## Kr in R-3m, at 8 GPa
LDA results
remark: doubtful: it includes the strain energy of another functional's geometry
enthalpy difference with respect to fcc: -0.040 meV per atom

## Xe in R-3m, at 4 GPa
HISS results
remark: doubtful: it includes the strain energy of another functional's geometry
enthalpy difference with respect to fcc: -0.020 meV per atom